Calculated properties

2H-LiNbS2 in P63/mmc, (10-10) surface, 14.4 Å film
functional: DFT-PBEsol
⟨dNN⟩: 2.459 Å
vertical distance between the film's topmost and bottommost nuclei: 13.54 Å
smallest interatomic separation: 2.396 Å

AlGa7Te2Se2S4, 2D form
functional: DFT-PBE
⟨dNN⟩: 2.415 Å
thickness t measured between outermost atomic centres: 5.075 Å
length of lattice vector a: 7.620 Å
lattice parameter b: 13.11 Å
average distance from Al to its 4 nearest neighbors: 2.511 Å
average distance from Ga to its 4 nearest neighbors: 2.477 Å

PdHfO3 in R-3, (11-20) surface, 11.0 Å film
functional: DFT-PBE
remark: doubtful: the cells may differ in a second way, such as a distortion that only some of them made, so their differences needn't come from the stated change
⟨dNN⟩: 2.022 Å
smallest interatomic separation: 1.906 Å

InGaTe2 in Pm, sheet, 1 layer
functional: PBE+D3(BJ)
⟨dNN⟩: 2.648 Å
thickness t measured between outermost atomic centres: 5.347 Å
length of lattice vector a: 4.174 Å
lattice parameter b: 7.242 Å

NiCuAl in F-43m, (110) surface plane, t_film = 5.9 Å
functional: DFT-PBE
⟨dNN⟩: 2.365 Å
vertical distance between the film's topmost and bottommost nuclei: 4.095 Å
smallest interatomic separation: 2.329 Å

In2O3 in C2/m, (100) surface, 17.4 Å film
functional: DFT-PBEsol
⟨dNN⟩: 2.090 Å
vertical distance between the film's topmost and bottommost nuclei: 16.09 Å
smallest interatomic separation: 2.048 Å

2H-AgCoO2 in P63/mmc, (11-20) surface, 5.7 Å film
functional: DFT-PBEsol
⟨dNN⟩: 1.891 Å
vertical distance between the film's topmost and bottommost nuclei: 4.185 Å
smallest interatomic separation: 1.812 Å

monoclinic Ga2O3, (100) surface plane, t_film = 12.1 Å
functional: DFT-PBE
⟨dNN⟩: 1.888 Å
vertical distance between the film's topmost and bottommost nuclei: 10.22 Å
smallest interatomic separation: 1.852 Å

Hf2S2SeTe in Pm, 2D form, 1 layer thick
functional: r²SCAN+D3(BJ)
⟨dNN⟩: 2.612 Å
thickness t measured between outermost atomic centres: 3.235 Å
length of lattice vector a: 3.745 Å
lattice parameter b: 6.473 Å

In5P4As in R3m, (11-20) surface plane, t_film = 6.4 Å
functional: DFT-PBE
⟨dNN⟩: 2.571 Å
vertical distance between the film's topmost and bottommost nuclei: 4.929 Å
smallest interatomic separation: 2.539 Å

MgTe3 in P-42_1m, (100) surface plane, t_film = 11.7 Å
functional: DFT-PBEsol
remark: doubtful: the cells may differ in a second way, such as a distortion that only some of them made, so their differences needn't come from the stated change
⟨dNN⟩: 2.848 Å
vertical distance between the film's topmost and bottommost nuclei: 10.05 Å
smallest interatomic separation: 2.803 Å

PtAu in R-3m, (10-10) surface plane, t_film = 6.5 Å
functional: DFT-PBEsol
⟨dNN⟩: 2.725 Å
vertical distance between the film's topmost and bottommost nuclei: 5.062 Å
smallest interatomic separation: 2.670 Å